First-principles data

Calculations on GeSbSe in Cmm2 with r²SCAN+rVV10 yield a theoretical energy gap of 0.5 eV.
With r²SCAN+D4, we obtain for Si2As2Te5 in P-3m1 a theoretical energy gap of 0.0 eV.
Calculations on BeAl2GeN4 in I-42m with HSE06 yield a theoretical energy gap of 4.5 eV.
With r²SCAN+U, we obtain for TiNbO4 in Pc a theoretical energy gap of 0.6 eV.
With HSE06, we obtain for ZnGa2SiAs4 in I-4 a theoretical energy gap of 1.4 eV.
Calculations on CaAs2O6 in P-31m with DD-RSH-CAM with spin-orbit coupling yield a theoretical energy gap of 7.7 eV.
With HSE06, we obtain for silicon diselenide in I-42d a theoretical energy gap of 3.3 eV. As measured, SiSe2 (phase not stated) has a band gap of 2.4 eV.
With r²SCAN, we obtain for Ga6As4O15 in P-1 a theoretical energy gap of 4.0 eV.